| Formula | Symmetry | Case | Theory | Remark | Result |
|---|---|---|---|---|---|
| ordered Ta$_{0.5}$Nb$_{0.5}$S$_{2}$ | P2/m, #10 | - | WC | doubtful: it includes the strain energy of another functional's geometry | excess enthalpy over a mechanical mixture of P-3m1 TaS$_{2}$ and P-3m1 NbS$_{2}$ -2.267 meV/atom |
| ordered Cd$_{0.25}$Hg$_{0.25}$Zn$_{0.5}$S (11-20) | P3m1, #156 | 5.9 Å thin film | r2SCAN | doubtful: it includes the strain energy of another functional's geometry | specific surface energy 0.37 J/m² |
| Ba2TiNbO6 | Fm-3m | - | MACE-MPA-0 (machine-learned potential) | - | θ$_{D}$^el 520.0 K |
| Mg4AsBr3Cl2 | P31m | neutral Mg vacancy (next to 2 As and 3 Br), 30-atom cell | HSE06@PBE | - | calculated max. energy gap near E$_{F}$ 1.929 eV; calculated gap between the highest occupied and lowest unoccupied levels 1.929 eV; total magnetic moment per cell 2 μB; largest local magnetic moment (spin contribution) 0.280 μB |
| Pt$_{2}$BiP$_{3}$ (platinum bismuth phosphide) | P2$_{1}$, #4 | - | PBEsol | - | excess enthalpy over a mechanical mixture of Pa-3 PtP$_{2}$ and Pa-3 PtBi$_{2}$ 190.0 meV/atom |
| HfPtS$_{4}$ (hafnium platinum sulfide) | P2/m, #10 | two-dimensional structure, 3-layer | HSE06 | doubtful: the cells may differ in a second way, such as a distortion that only some of them made, so their differences needn't come from the stated change | calculated bandgap 1.54 eV |
| cubic lutetium dihydride (111) | - | 8.7 Å thin film | PBE+D3 | - | DOS within ~0.2 eV of E$_{F}$ 0.138 states/eV per atom |
| ordered WS$_{1.25}$Se$_{0.75}$ | P3m1, #156 | chlorine substitutional on sulfur (Cl$_{S}$) (site 4 of 5), 1 out of 15 | LDA | doubtful | total magnetic moment per cell 0.001 μB; largest local magnetic moment (spin contribution) 0.000 μB |
| GaAlAsSb | R3m | Ge substituting for As, under +0.8% of biaxial strain in the (0001) plane (on the ordered crystal's own axes), 1 in 7 | PBEsol | doubtful: it includes the strain energy of another functional's geometry | substitution energy 1.03 eV |
| HfTiSi4 | F222 | (110) surface, 8.5 Å film | PBE | doubtful: it includes the strain energy of another functional's geometry | specific surface energy 2.16 J/m² |
| ordered Sn$_{0.5}$Si$_{0.25}$Ge$_{0.25}$O$_{2}$ | Pmmm, #47 | - | SevenNet-0 (machine-learned potential) | - | ΔE$_{f}$ -1.77 eV per atom |
| CrVP$_{2}$ (chromium vanadium phosphide) | Imm2, #44 | (010) surface plane, 7.9 Å thin film | PBE | doubtful | mean nearest-neighbor separation 2.314 Å; film thickness t from the outermost nuclear positions 6.426 Å; min. internuclear distance 2.244 Å |
| AgCuIn$_{2}$S$_{4}$ (silver copper indium sulfide) | I-4, #82 | (100) surface plane, 11.2 Å thin film | HSE06 | - | conduction band minimum below the vacuum level 3.86 eV |
| HfTeS$_{2}$ | - | two-dimensional structure | RPBE | - | DOS within ~0.4 eV of E$_{F}$ 0.094 states/eV per atom |
| ordered W$_{0.5}$Mo$_{0.5}$SeTe | Cm, #8 | - | LDA | - | calculated bandgap 0.74 eV |
| CoAu3 | Pm-3m | - | PBE | not the ground state | ν (Hill average) 0.440; v$_{L}$ (polycrystal) 3.139 km/s; transverse wave speed c$_{T}$ in a polycrystalline solid 1.030 km/s; θ$_{D}$^el 136.6 K |
| SrAg$_{2}$Sn$_{2}$ intermetallic | I4/mmm, #139 | (100) surface plane, 9.2 Å thin film | LDA | - | specific surface energy 0.89 J/m² |
| ordered W$_{0.6}$Mo$_{0.4}$ (100) | C2/m, #12 | 6.4 Å thin film | PET-OMAD-S (machine-learned potential) | - | specific surface energy 3.67 J/m² |
| Fe$_{3}$Sn intermetallic | P6$_{3}$/mmc, #194 | germanium substitutional on tin (Ge$_{Sn}$), 1 out of 6 | PBEsol | - | substitution energy -0.32 eV |
| Ag$_{3}$Sb (silver antimonide) | Pmmn, #59 | (100) surface plane, 7.2 Å thin film | PBEsol | - | DOS within ~0.2 eV of E$_{F}$ 0.372 states/eV per atom |
| ordered InP$_{0.5}$Sb$_{0.5}$ (11-20) | P3m1, #156 | 4.4 Å thin film | r2SCAN | - | ionisation energy 5.45 eV |
| ordered TiGa$_{0.5}$Al$_{0.5}$ (110) | Pmmm, #47 | 9.3 Å thin film | r2SCAN | - | specific surface energy 1.80 J/m² |
| ordered Mg$_{0.4}$Zn$_{0.6}$O | Imm2, #44 | neutral oxygen vacancy defect (Vac$_{O}$) (site 1 of 3), 30-atom cell, μ$_{i}$ = μ$_{i}$(pure element) | PBEsol+D3(BJ) | doubtful: it includes the strain energy of another functional's geometry | E$_{form}$ 5.07 eV |
| MoS$_{2}$ (molybdenum disulfide) | - | two-dimensional structure | HSE06 | - | ionisation energy 6.40 eV |
| WMoSO3 | - | sheet | revPBE | - | ΔE$_{f}$ -1.54 eV per atom |
| Tl$_{3}$AsSe$_{3}$ (thallium arsenic selenide) | R3m, #160 | (11-20) surface plane, 4.9 Å thin film | PBEsol | - | mean nearest-neighbor separation 2.655 Å; film thickness t from the outermost nuclear positions 5.068 Å; min. internuclear distance 2.390 Å |
| BaPbV$_{2}$Se$_{6}$ (barium lead vanadium selenide) | P-6m2, #187 | - | PW91 | doubtful: it includes the strain energy of another functional's geometry | ΔE$_{f}$ -0.82 eV per atom |
| sillimanite (Al$_{2}$SiO$_{5}$) | - | tin substitutional on aluminum (Sn$_{Al}$) (4-fold site), 1 out of 8 | SevenNet-0 (machine-learned potential) | - | substitution energy 5.98 eV |
| ordered GaTe$_{0.5}$Se$_{0.25}$S$_{0.25}$ | - | germanium substitutional on gallium (Ge$_{Ga}$) (next to 1 Ga, 1 S and 2 Te) in a sheet, 12.5% Ge doping | rSCAN | - | electron work function 3.91 eV |
| Ti$_{3}$MoN$_{2}$ (titanium molybdenum nitride) | Imm2, #44 | - | PET-MAD-S 1.6 (machine-learned potential) | - | compression modulus 206 GPa |
| KPd$_{2}$O$_{3}$ (potassium palladium oxide) | R-3m, #166 | neutral potassium vacancy defect (Vac$_{K}$), cell size N$_{atoms}$ = 24 | LDA | doubtful | total magnetic moment per cell 0.479 μB; largest local magnetic moment (spin contribution) 0.070 μB |
| ordered Cd$_{0.2}$Zn$_{0.8}$Se (11-20) | R3m, #160 | 4.0 Å thin film | PBEsol | - | specific surface energy 0.31 J/m² |